Computed values

crystal, space group, system, theory, remark, surface energy [J/m2]
Sr4SbBr5, C2/m, "(010) surface, 9.2 Å film", hybrid DFT (HSE06), -, 0.4
ZrAuIn (11-20) surface, P6_3/mmc, 7.2 Å film, DFT-PBEsol, -, 1.5
CaIn2Ge2 (11-20) surface, P-3m1, 8.9 Å film, PET-OMat-S (machine-learned potential), -, 0.6
RuCu5, C2/m, "(100) surface, 11.5 Å film", DFT (r2SCAN), -, 1.8
Cu4Al (0 0 1) surface, P2_1/m, 12.7 Å film, MACE-MPA-0 (machine-learned potential), -, 1.6
VMoP2 (10-10) surface, P-3m1, 5.4 Å film, vdW-DF3-opt1, doubtful: it includes the strain energy of another functional's geometry, 2.0
MnNi2Zn (1 0 0) surface, I4/mmm, 3.7 Å film, DFT (r2SCAN), doubtful: it includes the strain energy of another functional's geometry, 1.9
PdSeI2, P-1, "(010) surface, 12.8 Å film", DFT (LDA), doubtful: it includes the strain energy of another functional's geometry, 0.6